Simulation summary

With r2SCAN+rVV10, we obtain for the reaction O-H* + WF6 → O-WF5* + HF (first ligand exchange) on GaAs(110) passivated with OH on Ga and H on As, one on each top-layer atom (1.35 nm² supercell) a formed W-O bond length in the final state (FS) of 1.79 Å.